Calculated properties

* the gas-phase dissociation GeOF2 → GeOF + F: PBE0-D3(BJ)//ωB97X-D3(BJ) (remark: not checked against measurements) bond dissociation energy at 0 K 4.34 eV
* amorphous SiO$_{2}$ with 4.1 OH/nm², reaction O-H* + HfCp(NMe2)3 → O-Hf(NMe2)3* + CpH (HfCp(NMe2)3 = (cyclopentadienyl)tris(dimethylamido)hafnium), 1.45 nm² cell: rev-vdW-DF2//r²SCAN+rVV10 (remark: r2SCAN+rVV10 missed its lab check on barriers; a lower path may exist; one patch of a glass that a learned potential made; the slab has a lower form) activation barrier (from the adsorbed state) 1.48 eV, transition-state energy (relative to the separated reactants) 0.33 eV
* gaseous W(CO)(N2), name: carbonyl(dinitrogen)tungsten: ωB97M-V//ωB97X-D3(BJ) (remark: a ground state's spin is unsure) ground-state spin multiplicity 5
* TiN(111), with a full layer of NH in the places of the next N, band of the bend of NH bonded to three Ti (the highest in wavenumber of 3 such; 3 modes per cell), 0.9 nm² cell: rev-vdW-DF2 (remark: such values missed their lab check in r2SCAN+rVV10; an idealized termination) harmonic wavenumber (intensity-weighted mean) 679 cm-1
* LaAlO$_{3}$ in its perovskite form, (111) film at -2% biaxial strain, space group C2/m, pseudocubic axes a ≤ b ≤ c: DFT-LDA (remark: the same calculation in PBEsol on the r2SCAN+rVV10 structure missed its lab check) optical permittivity along a 4.73, optical permittivity along b 4.78, optical permittivity along c 4.78
* the aqueous oxidation of the In-Sb bond of InCl2(H2O)-SbH2 (a cluster model of InSb) by H2O2, 3 further explicit waters, etchant at 1 mol/L, multistep oxidation: ωB97M-V/C-PCM//B3LYP-D4 (remark: this method missed its lab check; B3LYP-D4 and ωB97M-V disagree, so the saddle may be misplaced; probably too high, as this functional overestimates saddles with a long O-O bond; the metal has fewer neighbors than in many solids, so may react far more easily than its film; the metal may hold too few waters; ωB97M-V's barriers on metals are below measured ones) Gibbs energy barrier at 25 °C (largest rise from the reactants or any minimum reached first) 118.5 kJ/mol, log10 of the Eyring rate per bond in s⁻¹ (25 °C, 1 mol/L of etchant) -8.0
* TaCl$_{5}$ on the bare Y$_{2}$O$_{3}$(111) surface, bixbyite structure, coverage 0.52 per nm², intact: ωB97M-V//r²SCAN+rVV10 (remark: not checked against measurements) adsorption energy (negative if bound) -4.35 eV
* non-crystalline SiCN hydrogenated to 39 at.% H (cell formula Si$_{36}$N$_{22}$C$_{28}$H$_{54}$), reaction Si-H + HBr → Si-Br + H2 of one molecule with one Si-H bond, at one 1.5 Å bond picked as typical, with the attacked Si bonded to 1 H, 1 N and 2 C, and the leaving H to 1 Si: r²SCAN+rVV10 (remark: not checked against measurements; the glass is a bond-switching model) energy of the molecule beside the bond before it reacts (relative to the free gas and the empty glass) -0.50 eV
* fluorinated monoclinic HfO$_{2}$(001) surface with 7.6 bridging F atoms per nm², intact adsorbed MeOH, coverage 0.95 per nm²: r²SCAN on r²SCAN+rVV10 geometries (remark: one of several forms of this termination; the surface is metastable, as it has a lower form) shift of the vacuum level by the adsorbate (relative to the adsorbate-free surface) -0.64 eV
* one titanium atom replacing a host atom 3.4 Å beneath the (100) face of ferromagnetic nickel: RPBE on rescaled rev-vdW-DF2 geometries (remark: the same calculation in rev-vdW-DF2 missed its lab check on pure metals) substitution energy (Ti taken from solid Ti, Ni returned to ferromagnetic solid Ni) -1.40 eV, segregation energy (from the like site 5.2 Å deep, negative if this site is favored) 0.02 eV
* gaseous GeH(GeH3)⁻, doublet, anion of: (germyl)hydridogermanium: ωB97X-D3(BJ) zero-point energy 0.759 eV, lowest harmonic wavenumber 158 cm-1, highest harmonic wavenumber 2008 cm-1
* wurtzite AlN with Mg on 8.33% of the cation sites and Hf on 8.33% of the cation sites, (0001) film at +2% biaxial strain, one quasi-random Al40Mg4Hf4N48 cell: r²SCAN+rVV10 density 3.981 g/cm³, effective polar phonon frequency (perpendicular to c) 615 cm-1, effective polar phonon frequency (along c) 523 cm-1
* SrCdGe (Pnma), r2SCAN structure, axes b < a < c: DFT (PBEsol) mean Fermi velocity 4.04 ×10⁵ m/s
* the gas-phase ion-pair formation e⁻ + AlMe2(SH) → AlMe2⁺ + SH⁻ + e⁻: ωB97M-V//ωB97X-D3(BJ) (remark: not checked against measurements) thermochemical threshold energy at 0 K 8.01 eV
* gas-phase reaction Zr(NEt2)4 + H2S → Zr(NEt2)3(SH) + HNEt2: ωB97M-V//PBE0-D3(BJ) (remark: not checked against measurements; the barrier from the reactants' complex may be much higher) activation enthalpy at 298 K (one step, from separated reactants) 4.9 kJ/mol, Gibbs energy of activation at 298 K and 1 bar (one step, from separated reactants) 56 kJ/mol, Gibbs energy of activation at 500 K and 1 bar (one step, from separated reactants) 91 kJ/mol, Gibbs energy of activation at 700 K and 1 bar (one step, from separated reactants) 126 kJ/mol
* cubic BAs (F-43m), Sb on B's site, neutral: HSE06 hybrid DFT (remark: rough, as its electronic state depends on the k-points; rough, as an atom is too loosely held to be harmonic; the force constants are rough) on-site force constant of Sb (softest direction) 15.2 eV/Å², on-site force constant of Sb (intermediate direction) 17.4 eV/Å², on-site force constant of Sb (stiffest direction) 17.4 eV/Å²
* interstitial H in amorphous In-Zn-O with an In/Zn atomic ratio of 1/3, 153-atom sample no. 5: DD-PBE0 (remark: a learned potential made the glass; not checked against measurements) transition level below conduction band (+1/-1, between each charge's most stable site, counting only the hydride at -1) -0.92 eV, transition level below conduction band (+1/-1, between each charge's most stable site) -0.50 eV
* Sc-rich antiphase boundary on (1 0 0) with displacement vector 1/2[1 -1 0] in L12 Al3Sc: PBEsol + Landauer transport (remark: the same calculation in r2SCAN missed its lab check on pure metals' clean boundaries) specific resistance 2.68 fΩ m², mean electron reflection probability 61.0 %, Landauer conductance per area 0.2272 ×10¹⁵ S/m²
* F-terminated bixbyite In$_{2}$O$_{3}$(111) (3.4 F nm⁻²), reaction In(Me2amd)* + F* + H(Me2amd)(g) → In(Me2amd)2* + HF(g) (Me2amd = N,N'-dimethylacetamidinate) at a top In atom (originally bonded to 3 O and 3 F), 1.78 nm² cell: r²SCAN+rVV10 (remark: not checked against measurements; a state may be metastable) reaction energy of the ligand's uptake 0.57 eV
* the gas-phase dissociative ionization e⁻ + BBr2(SH) → BBr(SH)⁺ + Br + 2 e⁻: CCSD(T)//ωB97X-D3(BJ) (remark: not checked against measurements) thermochemical threshold energy at 0 K 11.30 eV
* ZrCoP (Pnma), r2SCAN structure, axes b < a < c: r²SCAN + Boltzmann transport with a constant mean free path (remark: not checked against measurements) transverse orbital magnetoresistance Δρ/ρ (averaged over three axes, with field times mean free path at 100 T nm) 3.2 %, transverse orbital magnetoresistance Δρ/ρ (averaged over three axes, with field times mean free path at 1000 T nm) 130 %, longitudinal orbital magnetoresistance Δρ/ρ (averaged over three axes, with field times mean free path at 100 T nm) 0.68 %, longitudinal orbital magnetoresistance Δρ/ρ (averaged over three axes, with field times mean free path at 1000 T nm) 13 %
* B1 MgO, substitutional Sc on the Mg site (Sc$_\text{Mg}$), charge +1, no free-carrier scattering, 1e20 defects/cm³: r²SCAN + T-matrix and Boltzmann transport (remark: this method missed its lab check on dopants that give free carriers; the defect's scattering is probably a little low) reduction of the lattice thermal conductivity at 300 K 9.8 %, added thermal resistivity at 300 K 2.0 m K/kW
* gas-phase dissociation BCl2(OtBu)⁺ → BCl(OtBu) + Cl⁺: ωB97M-V//ωB97X-D3(BJ) (remark: not checked against measurements) dissociation energy at 0 K 8.03 eV
* Os (P6$_{3}$/mmc), Mo substituting for Os at the I2 intrinsic stacking fault on (0001): PBEsol on r²SCAN geometries (remark: not checked against measurements; the reference site may not be converged) segregation energy (on the site nearest the fault plane, negative if bound) -0.022 eV